First-principles data

cobalt hafnium germanide Co2HfGe (space group P6_3/mmc) by DFT-r2SCAN => volume 14 Å³/atom